DFT results

When interstitial Fe in C (space group Fd-3m) (charge +1, 1 unpaired electron) is calculated with DFT (PBEsol) (remark: from a small supercell, whose images affect the defect strongly), the interatomic distance r between Fe and its 5th–6th closest C atoms is 1.85 angstrom, the bond-stretching force constant k between Fe and its 5th through 6th closest C atoms is 16.5 eV/Å², the Fe–C distance (7th nearest C atom) is 1.86 angstrom, the bond-stretching force constant k between Fe and its 7th closest C atom is 15.1 eV/Å², the Fe–C distance (8th nearest C atom) is 1.94 angstrom and the bond-stretching force constant k between Fe and its 8th closest C atom is 14.2 eV/Å².